Simulation summary

At the r²SCAN level, pyrochlore lanthanum hafnate (Fd-3m, No. 227) shows a hole polaron mass of 2.8 m_e.

At the r²SCAN level, YGaO3 (C2/c) shows a hole polaron mass of 11 m_e.

At the r2SCAN+rVV10 and r2SCAN level, ordered AlSb₀.₅P₀.₅ (I-42d, No. 122) shows a hole polaron mass of 0.60 m_e.

According to r²SCAN, Cu₂AlBS₄ (I-4, No. 82) has a hole polaron mass of 1.6 m_e.

According to r²SCAN, Cu₂InGaSe₄ (I-4, No. 82) has a hole polaron mass of 0.78 m_e.

At the r2SCAN+rVV10 and r2SCAN level, MgHgSn₂P₄ (I-4, No. 82) shows a hole polaron mass of 0.55 m_e.

According to r²SCAN, Zn₂SnS₄ (I-42m, No. 121) has a hole polaron mass of 1.2 m_e.

At the r²SCAN level, Al₄C₂SeS (I-4, No. 82) shows a hole polaron mass of 1.0 m_e.

According to r2SCAN+rVV10 and r2SCAN, Ba₂GeS₄ (Pnma, No. 62) has a hole polaron mass of 2.4 m_e.

At the r²SCAN level, LiYSe₂ (R-3m, No. 166) shows a hole polaron mass of 2.0 m_e.

According to r2SCAN+rVV10 and r2SCAN, La₂SeS₂ (Immm, No. 71) has a hole polaron mass of 1.5 m_e.

According to r2SCAN+rVV10 and r2SCAN, SbSiTe3 (R-3) has a hole polaron mass of 0.78 m_e.

At the r²SCAN level, Mg₄P₆N₁₂Te (I-43m, No. 217) shows a hole polaron mass of 4.3 m_e.

According to r²SCAN, BaPdTeO6 (P312) has a hole polaron mass of 12 m_e.

According to r²SCAN, low-temperature argyrodite Li₆AsS₅I has a hole polaron mass of 3.4 m_e.

According to r2SCAN+rVV10 and r2SCAN, Ca6Te5 (C2/m) has a hole polaron mass of 2.9 m_e.